| Crystal | Case | Functional | Remark | Segregation energy vs. lowest-energy bulk site in Mo (E_seg < 0: bound) [eV] |
|---|---|---|---|---|
| asymmetric coincidence-site-lattice GB in bcc Mo, Σ = 75, 52.2°, (3 -4 0)/(2 -11 10), with S interstitial | site ranked 67 of 93 from the most stable by a learned potential, 0.67 solute atoms per nm² | RPBE | not checked against measurements | -0.13 |